Calculated properties

tetragonal CoNiSi4 (101) (P4/mmm, #123), thickness t = 6.2 Å
functional: PBE+rVV10L
work function φ: 5.05 eV

rhombohedral Al2NP (10-10) (R-3m, #166), thickness t = 5.5 Å
functional: revPBE
work function φ: 4.55 eV

VSnS2Se2 (Pm), sheet, 1 layer
functional: DFT (LDA)
remark: doubtful
work function φ: 5.59 eV

C54-titanium disilicide (001), thickness t = 6.4 Å
functional: DFT-PBE
work function φ: 3.77 eV
experimental value: TiSi2 (Fddd): work function 4.1 eV